DFT results

1. Ti-Mn-Cr compound Ti3Mn3Cr2 in R-3m, #166: PBEsol density 7.001 g/cm³, mean distance to the nearest neighbour 2.496 Å, lattice constant a 8.239 Å, lattice constant c 4.992 Å, mean distance from Cr to its 8 nearest neighbours 2.514 Å, mean distance from Mn to its 8 nearest neighbours 2.514 Å
2. Cd2Hg4S5Te in P3, #143: HSE06 density 6.662 g/cm³, mean distance to the nearest neighbour 2.586 Å, lattice constant a 7.378 Å, lattice constant c 6.953 Å, mean distance from Hg to its 4 nearest neighbours 2.613 Å